Formula  Space group  Functional  Result
Al$_{5}$PAs$_{4}$  Cm, monoclinic  PET-OMat-S+D3(BJ) (machine-learned potential)  Hill shear modulus 40.26 GPa; polycrystalline Young's modulus (Hill) 102.5 GPa; Hill-averaged Poisson ratio 0.273; empirically predicted hardness H$_{V}$ 6.079 GPa; longitudinal wave velocity of the polycrystalline aggregate 6.093 km s⁻¹; v$_{t}$ (polycrystal) 3.402 km s⁻¹
LiSbVO$_{4}$  P4$_{3}$22, tetragonal  PBE+U  highest spin moment of any atom 1.020 μ_B